Calculated properties

CH3NCH adsorbed on the Pt(111) surface by rev-vdW-DF2 -> minimum bond length from adsorbed-species carbon to surface platinum 1.96 Å, minimum bond length from adsorbed-species nitrogen to surface platinum 2.04 Å, adsorbate C–H bond length 1.10 Å, longest C-N bond length in the adsorbate 1.46 Å